ordered MoS1.5Se0.5, sheet, +1.5% uniaxial strain along a shortest lattice vector by PBE (remark: doubtful) → ionization energy 5.52 eV
indium monotelluride, sheet by HSE06 → ionization energy 5.82 eV
CdSe, sheet by PBE → ionization energy 5.12 eV
tin(IV) sulfide, sheet by PBEsol → ionization energy 6.73 eV